Computed values

When ReMoTe4 (Pm) is calculated with LDA (remark: doubtful: it includes the strain energy of another functional's geometry), the formation energy is -0.1 eV per atom. When AuAgSn3 (C2) is calculated with r2SCAN+rVV10 (remark: doubtful: it includes the strain energy of another functional's geometry), the formation energy is 0.0 eV per atom. When La3Sb5O12 (I-43m, no. 217) is calculated with MACE-MPA-0 (machine-learned potential), the formation energy is -2.4 eV per atom. We ran PBEsol on RuCoPtSi6 (P-3m1, no. 164) (P-3m1 order with 33% unlike pairs) and found that its formation energy is -0.5 eV per atom. When an ultrathin sheet of ZnSn2O3 is calculated with LDA (remark: doubtful: it includes the strain energy of another functional's geometry), the formation energy is -1.4 eV per atom. We ran PBE on Sr2HfMnO6 (P4/mmm, no. 123) (remark: not the ground state) and found that its formation energy is -2.8 eV per atom. We ran r2SCAN+rVV10 on PbCdSe2 (P3m1, no. 156) (remark: doubtful: it includes the strain energy of another functional's geometry) and found that its formation energy is -0.5 eV per atom. We ran LAK on PtAl3 (R-3m, no. 166) (remark: doubtful: it includes the strain energy of another functional's geometry) and found that its formation energy is -0.4 eV per atom.